{"compound": "one Pb atom on free-standing monolayer 1H-WS2 with one W vacancy", "system": "where it lands", "method": "r2SCAN+rVV10", "QTAIM charge of Pb [e]": 1.03, "Hirshfeld magnetic moment of Pb [μB]": 0.02, "total spin magnetic moment [μB]": 2, "minimum Pb–S distance [Å]": 2.59}
{"compound": "one Pb atom on free-standing graphene with a six-atom hole (one ring)", "system": "where it lands", "method": "r2SCAN+rVV10", "QTAIM charge of Pb [e]": 0.93, "Hirshfeld magnetic moment of Pb [μB]": 0.18, "total spin magnetic moment [μB]": 4, "minimum Pb–C distance [Å]": 2.34}
{"compound": "platinum", "space_group": "Fm-3m, #225", "system": "Pb replacing Pt at the coherent twin interface with (111) twin plane", "method": "r2SCAN", "Bader charge on Pb at the site closest to the fault plane [e]": 0.95, "nearest-neighbor distance of Pb on the site nearest the fault plane [Å]": 2.828, "Bader charge on Pb in the bulk-like region far from the fault [e]": 0.97, "shortest interatomic distance to Pb at a site far from the fault [Å]": 2.819, "relaxation volume Ω_rel in the bulk-like region distant from the fault [Å^3]": 6.8}
{"compound": "Pb single atom + 21.8° 5/7 tilt GB (B-B bonds) in free-standing h-BN monolayer", "system": "adsorbed from below", "method": "r2SCAN+rVV10", "QTAIM charge of Pb [e]": 0.12, "Hirshfeld magnetic moment of Pb [μB]": 1.56, "total spin magnetic moment [μB]": 2, "minimum Pb–N distance [Å]": 2.70, "minimum Pb–B distance [Å]": 2.98}
{"compound": "Pb single atom on defective free-standing 1H-MoS2 monolayer with a four-atom vacancy (1 Mo + 3 neighbouring S) cut from the upper side", "system": "adsorbed from below", "method": "r2SCAN+rVV10", "QTAIM charge of Pb [e]": 0.73, "Hirshfeld magnetic moment of Pb [μB]": 0.00, "total spin magnetic moment [μB]": 0, "minimum Pb–S distance [Å]": 2.82, "minimum Pb–Mo distance [Å]": 3.20}
{"compound": "one Pb atom on a free-standing 1H-WSe2 sheet with an isolated W vacancy", "system": "as adsorbed, incident from above", "method": "r2SCAN+rVV10", "QTAIM charge of Pb [e]": 0.83, "Hirshfeld magnetic moment of Pb [μB]": 0.00, "total spin magnetic moment [μB]": 0, "minimum Pb–Se distance [Å]": 2.69}
{"compound": "one Pb atom on a free-standing 1H-TaS2 monolayer with a top-bottom S vacancy pair at the closest possible separation", "system": "at the site where it adsorbs", "method": "rev-vdW-DF2", "QTAIM charge of Pb [e]": 0.62, "Hirshfeld magnetic moment of Pb [μB]": 0.00, "total spin magnetic moment [μB]": 0, "minimum Pb–Ta distance [Å]": 3.19}
{"compound": "excess Pb atom in non-crystalline Al2O3", "system": "q = +2, average of the lowest-energy sites of the cells", "method": "r2SCAN", "remark": "a learned potential made the glass", "QTAIM charge of Pb [e]": 1.38, "total spin magnetic moment [μB]": 0}
{"compound": "one Pb atom on a perfect, vacancy-free 1H-MoTe2 ML sheet (freestanding)", "system": "at the site where it adsorbs", "method": "r2SCAN+rVV10", "QTAIM charge of Pb [e]": 0.16, "Hirshfeld magnetic moment of Pb [μB]": 1.38, "total spin magnetic moment [μB]": 2, "minimum Pb–Te distance [Å]": 2.91}
{"compound": "rhenium", "space_group": "P63/mmc, #194", "system": "lead on a rhenium site at an I2-type (0001) stacking fault", "method": "r2SCAN", "Bader charge on Pb at the site closest to the fault plane [e]": 0.12, "nearest-neighbor distance of Pb on the site nearest the fault plane [Å]": 2.872, "Bader charge on Pb in the bulk-like region far from the fault [e]": 0.04, "shortest interatomic distance to Pb at a site far from the fault [Å]": 2.828, "relaxation volume Ω_rel in the bulk-like region distant from the fault [Å^3]": 6.5}
{"compound": "Cu", "space_group": "Fm-3m", "system": "cleavage through a sheet of Pb on Cu sites in the (111) plane, 4.52 Pb per nm² or 1 per 4 primitive cells of the plane, neutral cell, cut between atomic planes 2.06 Å apart, with Pb in the crystal before cleaving", "method": "r2SCAN", "q_Bader(Pb) [e]": 0.14, "minimum Pb-Cu distance [Å]": 2.527, "dilation normal to the plane of the sheet [Å]": 0.40}
{"compound": "one Pb atom on defect-free freestanding single-layer 1T-PtSe2", "system": "at the site where it adsorbs", "method": "r2SCAN+rVV10", "QTAIM charge of Pb [e]": 0.76, "Hirshfeld magnetic moment of Pb [μB]": 0.00, "total spin magnetic moment [μB]": 0, "minimum Pb–Se distance [Å]": 2.86}
{"compound": "Pb_Pd in a-Pd78Cu6Si16", "system": "arithmetic mean over sites", "method": "r2SCAN", "remark": "a learned potential made the glass", "QTAIM charge of Pb [e]": 0.60, "V_Bader(Pb) [Å^3]": 18.1, "magnetic moment of the lead atom, m(Pb) [μB]": 0.0, "NN distance around Pb [Å]": 2.68}
{"compound": "elemental ruthenium", "space_group": "P63/mmc, #194", "system": "Pb substituting for Ru at the unstable stacking fault for 1/3[-12-10] slip on (10-10)", "method": "r2SCAN", "Bader charge on Pb at the site closest to the fault plane [e]": 0.34, "nearest-neighbor distance of Pb on the site nearest the fault plane [Å]": 2.609, "Bader charge on Pb in the bulk-like region far from the fault [e]": 0.33, "shortest interatomic distance to Pb at a site far from the fault [Å]": 2.734, "relaxation volume Ω_rel in the bulk-like region distant from the fault [Å^3]": 8.4}